Simulation summary

When Tl3PdF6 (I4/m) is calculated with DFT-HSE06, the calculated bandgap is 2.0 eV.
We ran DFT-HSE06 on Bi2O2BrCl (P4mm) and found that its calculated bandgap is 3.3 eV.
When SrCa5Ga6 (Cmmm) is calculated with DFT-r2SCAN, the calculated bandgap is 0.0 eV.
Measurements on CdIn2S4 (Fd-3m) find a band gap of 2.21 eV (300 K, indirect, reflectivity). When spinel CdIn2S4 is calculated with DFT-HSE06, the calculated bandgap is 2.2 eV.
In experiments on BN (P63/mmc), the band gap is 6.4 eV (hexagonal, approximate). When h-BN (P63/mmc) is calculated with DFT-HSE06, the calculated bandgap is 5.5 eV.
When InNpSnCl6 (P-31c) is calculated with r2SCAN+U, the calculated bandgap is 2.6 eV.
We ran DFT-HSE06 on BiCr2GeO8 (Cmmm) and found that its calculated bandgap is 0.1 eV.
When Ag4Zn2F9 (C2/c) is calculated with DFT-HSE06, the calculated bandgap is 0.0 eV.